{"formula": "monoclinic O₂Zr", "sg": "P2₁/c", "case": "complex formed by a N atom occupying an O lattice site and a F atom occupying an O lattice site, charge +1, spin 1/2, on the O site with 3 Zr at a mean 2.09 Å and the O site with 3 Zr at a mean 2.09 Å, about C1 symmetry, nucleus: Zr with 5 O at 2.04 to 2.23 Å, 1 F at 2.20 Å and 1 N at 2.20 Å, 2.2 Å from the atom with the most spin", "xc": "HSE06 hybrid DFT", "remark": "this charge is never the stable one", "f-projected spin magnetization within the atom's PAW sphere [electrons]": 0.001}